DFT results

Sc2PdPtBiSb (I212121) was studied in hybrid DFT (HSE06), where its heat of formation equals -1.2 eV/atom.

Within hybrid DFT (HSE06), Cu₂HfTe₃ (Cc) is found to have a heat of formation of -0.4 eV/atom.

K₂SnH₆ (Fm-3m) was studied in DFT (r2SCAN), where its heat of formation equals -0.1 eV/atom.

Within HSEsol, BeTe (F-43m) is found to have a heat of formation of -0.5 eV/atom.

Measurements on GeSb2Te4 (R-3m) find a formation enthalpy of -79.14 kJ/mol (layered tetradymite-like, 298 K, silver-saturated, extrapolated from 455-505 K, EMF of galvanic cells). rhombohedral GeSb₂Te₄ was studied in DFT (r2SCAN), where its heat of formation equals -0.1 eV/atom.

Within DFT (r2SCAN), Li₂BiInS₄ (P2/c) is found to have a heat of formation of -0.9 eV/atom.

Within r2SCAN+rVV10, Sr₃BiN (P6₃/mmc) is found to have a heat of formation of -1.1 eV/atom.

Within rev-vdW-DF2, CSe2 (Cmce) is found to have a heat of formation of 0.7 eV/atom.

Within DFT (r2SCAN), MoTcAlB₂ (Cmcm) is found to have a heat of formation of -0.5 eV/atom.

Within r2SCANh, Ba₃CaMg₅Bi₆ (P31m) is found to have a heat of formation of -0.9 eV/atom.

Within DFT (r2SCAN), CsHo₂Te₃ (P-6m2) is found to have a heat of formation of -1.6 eV/atom.

Within optB86b-vdW, AgBiO2 (R-3m) is found to have a heat of formation of -0.8 eV/atom.

Within DFT (r2SCAN), BaSrAu₃ (Cmcm) is found to have a heat of formation of -0.8 eV/atom.

Within r2SCAN+rVV10, PbBi₃ (P-3m1) (spin-unpolarized) is found to have a heat of formation of 0.1 eV/atom.

Within DFT (r2SCAN), Cu₈Si₂₉Se₁₁ (Pmm2) is found to have a heat of formation of -0.1 eV/atom.

Within DFT (r2SCAN), Mg₂Nb₃AlB₁₂ (P6/mmm) is found to have a heat of formation of -0.5 eV/atom.

Within r2SCAN+U, AlWO₃ (R3c) is found to have a heat of formation of -2.4 eV/atom.

Fe₃CoAs₄ (Pm) was studied in DFT (r2SCAN), where its heat of formation equals -0.1 eV/atom.

LaGeBO5 (P31) was studied in DFT (r2SCAN), where its heat of formation equals -2.8 eV/atom.

CrVWO₆ (P4₂nm) was studied in DFT (r2SCAN), where its heat of formation equals -2.5 eV/atom.

Within DFT (r2SCAN), Mn4GaAl5 (C2/m) is found to have a heat of formation of -0.2 eV/atom.

ZnBeSi₂N₄ (Pc) was studied in DFT (r2SCAN), where its heat of formation equals -1.2 eV/atom.

Pt₃In₂Sb (P2₁2₁2₁) was studied in r2SCAN+rVV10, where its heat of formation equals -0.4 eV/atom.

Within r2SCAN+rVV10, Sb₂O₂ClF (Pc) is found to have a heat of formation of -1.6 eV/atom.